Q: What does r2SCAN give for CaPtGe2Si (space group I4mm)?
A: The average partial charge on calcium by Bader partitioning is 1.45 e, the average partial charge on platinum by Bader partitioning is -1.53 e, the average partial charge on germanium by Bader partitioning is -0.02 e and the average partial charge on silicon by Bader partitioning is 0.12 e.

Q: What does r2SCAN give for Co2IrGa3 (space group P4/mmm)?
A: The magnetic moment is 0.00 μB/atom.